## α-cristobalite SiO2(101) with 4.9 single silanols per nm², band of the Si-O stretch of OH bonded to Si (mixed with the bend of OH bonded to Si; motion of the slab's own bonds; the lower in wavenumber of 2 such; 2 modes per cell) at the reacting site before the step O-SiMe3* + SiH2(NEt2)2 → O-SiH2(NEt2)* + SiMe3(NEt2) (earlier: SiMe3(NMe2) binds at O-H and loses NMe2 as HNMe2), 1.6 nm² cell
r²SCAN+rVV10 results
remark: not checked against measurements
surface-normal component of the infrared intensity per cell: 200 km/mol